| crystal | system | functional | remark | IAO partial charge on Si in the ground state [e] |
|---|---|---|---|---|
| monoclinic-phase (001) HfO2 on top of a-SiO2 | Si atom (bonded to 3 O at 1.60 to 1.63 Å and 1 Si at 2.37 Å; 1.3 Å from the defect's centre; 4.0 Å into the amorphous SiO2 from the interface) at an O vacancy (charge 0; 4.6 Å into the amorphous SiO2 from the interface) in a stack | DFT-HSE06 | one small model of the interface | 1.37 |